{"formula": "Sc2Ge2Te5", "sg": "P-3m1", "case": "ε_[11-20] = +2.4%, uniaxial", "xc": "HSEsol", "calculated smallest direct gap [eV]": 0.997}
{"formula": "KAuO2", "sg": "Cmcm", "case": "ε_[001] = +2%, uniaxial", "xc": "HSE06@PBE", "calculated band gap [eV]": 3.0}
{"formula": "Mg14AlSb", "sg": "P-6m2", "xc": "SCAN", "calculated band gap [eV]": 0.0}
{"formula": "Ag5AuSn2", "sg": "Amm2", "xc": "PET-OMat-S (machine-learned potential)", "shear modulus (Hill average) [GPa]": 16.78, "Young's modulus (Hill average) [GPa]": 47.01}
{"formula": "NaNbS2", "sg": "P63/mmc", "case": "under biaxial strain of -1.2% in the (10-10) plane", "xc": "PET-MAD-S 1.6 (machine-learned potential)", "lowest optical phonon at the zone centre (negative if imaginary) [cm⁻¹]": 56.60}
{"formula": "M'-type LuTaO4", "case": "under biaxial strain of +1% in the (001) plane", "xc": "GGA-PBEsol", "hole mass (harmonic mean over directions) [m_e]": 2.174, "energy relative to the unstrained cell [meV/atom]": 1.557, "mean in-plane stress, positive in tension [GPa]": 2.411}
{"formula": "CoAgZn2", "sg": "P4/mmm", "xc": "GGA-PBE", "lowest optical phonon at the zone centre (negative if imaginary) [cm⁻¹]": 90.63}
{"formula": "Sr2MnO4", "sg": "I4/mmm", "xc": "GGA-PBEsol", "remark": "doubtful", "hole mass (harmonic mean over directions) [m_e]": 1.917}
{"formula": "InGa3O6", "sg": "Cm", "case": "-3% uniaxial strain along [100]", "xc": "GGA-PBE", "calculated band gap [eV]": 1.7, "lab value": "(In0.25Ga0.75)2O3 (alloy): band gap = 4.55 eV (PLD film)"}
{"formula": "beta-LiAl", "sg": "Fd-3m", "case": "-1% biaxial strain in the (111) plane", "xc": "r²SCAN", "lowest optical phonon at the zone centre (negative if imaginary) [cm⁻¹]": 272.9}
{"formula": "B4N3As", "sg": "Imm2", "xc": "PBE+D3(BJ)", "volume [Å³/atom]": 11}
{"formula": "CuAl5", "sg": "Pmmn", "xc": "EAM (force field)", "remark": "without LO-TO splitting", "top optical phonon [cm-1]": 406}
{"formula": "C14 Laves phase NbFe2", "sg": "P63/mmc", "case": "+1% biaxial strain in the (0001) plane", "xc": "MEAM (force field)", "energy relative to the unstrained cell [meV/atom]": 2.140, "mean in-plane stress, positive in tension [GPa]": 2.468}
{"formula": "HfGeSi2O8", "sg": "I-4m2", "xc": "LDA", "remark": "doubtful: it includes the strain energy of another functional's geometry", "energy of formation [eV/atom]": -2.9}
{"formula": "wurtzite GaP", "sg": "P63mc", "xc": "MS2", "energy of formation [eV/atom]": -0.4, "lab value": "GaP (cubic, F-43m): formation enthalpy = -102.5 kJ/mol (298 K)"}
{"formula": "MoSeTe", "case": "sheet", "xc": "GGA-PBE", "mean in-plane Young's modulus of the sheet [N/m]": 87.68}
{"formula": "Al4N3P", "sg": "Pm", "xc": "GGA-PBE", "bulk modulus [GPa]": 147}
{"formula": "ZrTiH2", "sg": "Pmmm", "xc": "GGA-PBE", "density of states within about 0.2 eV of the Fermi level [states/eV per atom]": 0.577, "mean Fermi velocity [10⁵ m/s]": 2.916}
{"formula": "Pb2ZrTiO6", "sg": "Pmm2", "xc": "revPBE", "remark": "doubtful", "hole mass (harmonic mean over directions) [m_e]": 0.545}
{"formula": "face-centered cubic Pt", "case": "P = 1.5 GPa", "xc": "revTPSS", "density of states within about 0.2 eV of the Fermi level [states/eV per atom]": 1.738, "mean Fermi velocity [10⁵ m/s]": 4.397, "Drude plasma energy (mean over directions) [eV]": 8.919, "resistivity times mean free path, ρλ (mean over directions) [10⁻¹⁶ Ω m²]": 3.502, "lab value": "Pt (Fm-3m) at ambient pressure: plasma energy = 6.6 eV (300 K, infrared Drude fit)"}
{"formula": "Pd4Ni3", "sg": "R-3m", "xc": "MACE-MPA-0 (machine-learned potential)", "remark": "without LO-TO splitting", "top optical phonon [cm-1]": 261}
{"formula": "Si5Ge3", "sg": "P-43m", "xc": "B3LYP", "calculated band gap [eV]": 1.7}
{"formula": "AgCuAl2", "sg": "Pmm2", "xc": "r²SCAN", "volume [Å³/atom]": 15}
{"formula": "Pb3CdSe4", "sg": "C2/m", "case": "+3% (100) biaxial strain, out-of-plane dimension fixed", "xc": "rSCAN", "remark": "doubtful", "hole mass (harmonic mean over directions) [m_e]": 0.270}